DFT results

4H-SiC, B–Mg defect pair (B_C–Mg_Si), 4H polytype, charge -2, spin 1/2, on the quasi-cubic site of C and the quasi-cubic site of Si, about C3v symmetry, nucleus: Si with 4 C at 1.82 to 1.91 Å, 4.95 Å from the atom with the most spin, mean of 3 alike / r2SCAN on HSE06 geometries (remark: the isotropic part lacks core polarization) / A_iso(²⁹Si) -3.12 MHz / anisotropic part b of the silicon-29 hyperfine interaction (where A∥ = a + 2b) -0.81 MHz
c-Si, Ga–Ni defect pair (Ga_Si–Ni_i), charge 0, spin 1/2, about Cs symmetry, nucleus: Si with 1 Ni at 2.31 Å and 4 Si at 2.35 to 2.46 Å, 2.31 Å from the atom with the most spin / DD-PBE0 on HSE06 geometries (remark: the isotropic part lacks core polarization) / A_iso(²⁹Si) -6.92 MHz / anisotropic part b of the silicon-29 hyperfine interaction (where A∥ = a + 2b) -9.24 MHz